HISS run on N on O's site with added H near the interface of amorphous Al2O3 on β-Ga2O3(-201), 1.1 Å into β-Ga2O3 from interface 1 (remark: one site in one model; the passivant doesn't stay bonded at the defect; includes a wider rearrangement of the stack; not checked against measurements) finished: binding energy (positive if bound) relative to a free H atom (Fermi level at the VBM of β-Ga2O3) = 6.69 eV
HSE06 run on Ga vacancy with added 3 H near the interface of SiO2 on the polar faces of GaN, 3.3 Å deep in GaN, interface 1, Ga-face (0001) GaN/SiO2 (remark: one site in one model; not checked against measurements) finished: total energy gain from adding 3 free H atoms, charge state 0 throughout = 14.06 eV, binding energy relative to 3 atomic H (positive if bound), Fermi level at the center of the GaN bandgap = 13.55 eV, binding energy relative to 3 atomic H (positive if bound), EF = E_VBM + Eg of GaN = 9.37 eV
transition-state theory with Eckart tunneling on ωB97M-V//ωB97X-D3(BJ) run on the gas-phase protolysis RuCl3F + HF → RuCl2F2 + HCl (remark: this method missed its lab check on rates; a ground state's spin is unsure; needs a change of spin, so may be far slower; another path, which needs no crossing of spins, may set the rate) finished: log10 of the reaction probability per collision (100 °C, quintet path, high-pressure limit) = -8.6, log10 of the reaction probability per collision (200 °C, quintet path, high-pressure limit) = -7.5, log10 of the reaction probability per collision (300 °C, quintet path, high-pressure limit) = -6.8, log10 of the reaction probability per collision (400 °C, quintet path, high-pressure limit) = -6.3
r2SCAN run on interstitial fluorine at the commensurate interface between C54-phase TiSi2(001) and nitrogen-terminated TiN(111), one solute atom per 1.38 nm², matched at 7:19 surface cells, rotated by 4.2°, TiN strained by -3.1% and -3.6%, with a the shortest axis and c the longest (remark: not checked against measurements; an idealized interface, with no sites tried inside the TiN; on the faces it's nearly two separate defects; the fracture surfaces are metastable; may depend strongly on the coverage; the host has moments that may be an artifact; the conductor would break within itself first) finished: free-surface segregation energy from an interstitial site in bulk TiSi2 (negative if bound), solute on the TiSi2 fracture surface = -5.58 eV